DFT results

We ran DFT (r2SCAN) on Hf6NbIr5 in Cmmm and found that its states at Fermi level with spin-orbit coupling is 0.53 per eV per atom and its cohesive energy with spin-orbit coupling is 7.07 eV/atom.
We ran DFT (r2SCAN) on HfTiCSe in P-3m1 and found that its states at Fermi level with spin-orbit coupling is 0.17 per eV per atom.